DFT results

HSE06 gives orthorhombic FePd6Au5 (space group #65) (remark: doubtful: it includes the strain energy of another functional's geometry) a heat of formation of -0.2 eV/atom.

r2SCAN predicts that a neutral Sn vacancy (VSn) (8-fold site) in monoclinic Co5Ga3Sn2 (space group #11) (40-atom host supercell) has a spin polarization around the Fermi energy of -40.56 % and a maximum local spin moment of 1.621 Bohr magnetons.

PBEsol gives a neutral Mo vacancy (VMo) in monoclinic TiMoGe4 (space group #12) (36-atom supercell, elemental reference states) a formation energy of 3.0 eV.

r2SCAN gives a (11-20)-oriented hexagonal Zr4C2SbS surface (space group #187) (d_slab = 5.1 Å) a density of states N(E) averaged over approximately EF ± 0.2 eV of 0.450 states/eV per atom.

vdW-DF2 predicts that a (001)-oriented cubic Sr2NF surface (space group #227) (d_slab = 13.2 Å) has an electron affinity of 2.4 eV.

MACE-MPA-0+D3(BJ) (machine-learned potential) predicts that a (010)-oriented orthorhombic IrAsTe surface (space group #29) (d_slab = 12.3 Å) has a surface energy γ of 1.4 J m⁻².

vdW-DF2 predicts that a (101)-oriented tetragonal La2Pt2Au surface (space group #127) (d_slab = 12.1 Å) (remark: doubtful: it includes the strain energy of another functional's geometry) has a surface energy γ of 1.0 J m⁻².

SOGGA predicts that a (001)-oriented orthorhombic BiAlO3 surface (space group #54) (d_slab = 9.8 Å) has a calculated band gap of 1.8 eV.

HSE06 predicts that neutral antisite Ag on the Mo sublattice (AgMo) (site 3 of 3) in tetragonal Mo7Ag (space group #123) (supercell size: 32 atoms, chemical potential limit: Ag-rich) (remark: doubtful: it includes the strain energy of another functional's geometry) has a formation energy of 2.1 eV.

PBEsol predicts that a (11-20)-oriented hexagonal UAuSn surface (space group #194) (d_slab = 10.0 Å) has a surface energy γ of 1.0 J m⁻².

HSE06 predicts that Fe substituting for Mo in TaMoN (space group P4/nmm) (1 in 8) has a density of states N(E) averaged over approximately EF ± 0.4 eV of 0.237 states/eV per atom, a spin polarization around the Fermi energy of 10.93 %, a total spin moment per cell of 2.478 Bohr magnetons and a maximum local spin moment of 3.017 Bohr magnetons.

HSE06 gives substitutional Zn on the Si site (ZnSi) in rhombohedral TaNiSi (space group #166) (1/8 substitution) a density of states N(E) averaged over approximately EF ± 0.4 eV of 0.405 states/eV per atom.

r2SCAN predicts that the (100) surface of YbCuAs2 (space group P4/nmm) (3.9 Å film) has an average nearest-neighbour interatomic distance of 2.518 Å, a film thickness t from the outermost nuclear positions of 3.246 Å and a shortest interatomic distance of 2.326 Å.

optB88-vdW gives a (001)-oriented cubic SrTiF6 surface (space group #225) (d_slab = 12.8 Å) (remark: doubtful: it includes the strain energy of another functional's geometry) a surface energy γ of 0.3 J m⁻².

r2SCAN+SOC gives rhombohedral Y4Ru2Ag (space group #166) a density of states N(E) averaged over approximately EF ± 0.2 eV of 0.486 states/eV per atom.

r2SCAN predicts that the (0001) surface of HoOF (space group R-3m) (6.3 Å film) has a magnetic moment per atom of 1.3 Bohr magnetons per atom.